Q: What does PBEsol give for TaNbCo6 (space group P4/mmm)?
A: The bulk modulus is 268 GPa.

Task: estimate the r²SCAN result for Sr2SnPbBr8 (space group C2/m).
Answer: electron effective mass m* 0.71 m_0